Simulation summary

When a neutral vacant nitrogen site (site 3 of 8) in monoclinic ordered Ge₀.₅Si₂.₅N₄ (#6) (pure-element reservoirs, 28-atom supercell) is calculated with SevenNet-0 (machine-learned potential), the E_form is 4.05 eV. We ran DFT (PBE) on neutral interstitial zirconium in monoclinic ordered Hf₀.₅Zr₀.₂₅Ti₀.₂₅O₂ (#6) (pure-element reservoirs, 24-atom supercell) (remark: doubtful: it includes the strain energy of another functional's geometry) and found that its E_form is 3.44 eV.